r2SCAN meta-GGA gives Zr₃Ru₂IrGa₃ [P6̄2m, No. 189] a DOS at EF of 0.62 per eV per atom.

r²SCAN+rVV10 predicts that Eu₅Sn₂As₆ [Pbam, No. 55] has a DOS at EF of 0.22 per eV per atom.

r2SCAN meta-GGA gives Zr₃Fe₂ [P4/mmm, No. 123] a DOS at EF of 0.78 per eV per atom.

r2SCAN meta-GGA gives Y₇RuS₅ [Cmc2₁, No. 36] a DOS at EF of 0.43 per eV per atom.

r2SCAN meta-GGA predicts that NaSnS₂ [R3̄m, No. 166] has a DOS at EF of 0.58 per eV per atom.

r2SCAN meta-GGA predicts that Ti₂PdGe₂ [C2/m, No. 12] has a DOS at EF of 0.53 per eV per atom.

r2SCAN meta-GGA gives Zr2MoAl3 [R-3m] a DOS at EF of 0.69 per eV per atom.

r2SCAN meta-GGA predicts that Ca₂Pt₆BP [Pmmn, No. 59] has a DOS at EF of 0.33 per eV per atom.

r2SCAN meta-GGA predicts that TaVB₃ [Cmcm, No. 63] has a DOS at EF of 0.35 per eV per atom.

r2SCAN meta-GGA gives TiGaGe [Cmcm, No. 63] a DOS at EF of 0.50 per eV per atom.

r2SCAN meta-GGA predicts that La₂Ir₄InAs₃ [P4̄m2, No. 115] has a DOS at EF of 0.49 per eV per atom.

r2SCAN meta-GGA gives Ni₅Zn₂GeB₂ [P4/mbm, No. 127] a DOS at EF of 0.44 per eV per atom.

r2SCAN meta-GGA predicts that Mn₂FeIr₉ [P4/mmm, No. 123] has a DOS at EF of 0.84 per eV per atom.

r2SCAN meta-GGA gives Pt₄Cu₃Ga [I4/mmm, No. 139] a DOS at EF of 0.37 per eV per atom.

r2SCAN meta-GGA predicts that Nb₆PtAg [Pm3̄, No. 200] has a DOS at EF of 1.15 per eV per atom.

r2SCAN meta-GGA predicts that TiPd₄Au [Cmme, No. 67] has a DOS at EF of 0.64 per eV per atom.

r2SCAN meta-GGA predicts that Sc₃Zn₃N [Fd3̄m, No. 227] has a DOS at EF of 0.41 per eV per atom.

r2SCAN meta-GGA gives Sr₃Cu₂In₃ [C2/m, No. 12] a DOS at EF of 0.48 per eV per atom.

r2SCAN meta-GGA predicts that Y₅SeS₅ [C2/m, No. 12] has a DOS at EF of 0.30 per eV per atom.

r2SCAN meta-GGA predicts that Ca₂Ag₄Zn₃Al [P4̄m2, No. 115] has a DOS at EF of 0.46 per eV per atom.

r2SCAN meta-GGA predicts that PtAsSe [P2₁3, No. 198] has a DOS at EF of 0.52 per eV per atom.

r2SCAN meta-GGA predicts that Dy₂MgGe₂ [P4/mbm, No. 127] has a DOS at EF of 0.26 per eV per atom.

r2SCAN meta-GGA predicts that Y₆Fe₂Sn [Immm, No. 71] has a DOS at EF of 0.75 per eV per atom.

r2SCAN meta-GGA gives SrCa₂Cu₂ [P4/mbm, No. 127] a DOS at EF of 0.87 per eV per atom.

r2SCAN meta-GGA gives TaNb₃Zn₈ [P3m1, No. 156] a DOS at EF of 0.37 per eV per atom.

r2SCAN meta-GGA predicts that Nb₂VB₄ [Immm, No. 71] has a DOS at EF of 0.37 per eV per atom.

r2SCAN meta-GGA gives CaHf₂P₃ [P3̄m1, No. 164] a DOS at EF of 0.23 per eV per atom.

r2SCAN meta-GGA gives Sc2NiPd [Fm-3m] a DOS at EF of 0.62 per eV per atom.

r2SCAN meta-GGA gives BaCuIn₂Ge [I4mm, No. 107] a DOS at EF of 0.28 per eV per atom.

r2SCAN meta-GGA gives NiPd₄Au [Pmmm, No. 47] a DOS at EF of 0.90 per eV per atom.

r2SCAN meta-GGA gives BaMgZn₂Al [I4mm, No. 107] a DOS at EF of 0.60 per eV per atom.

r2SCAN meta-GGA predicts that Rh₈SnSb₂ [Immm, No. 71] has a DOS at EF of 0.54 per eV per atom.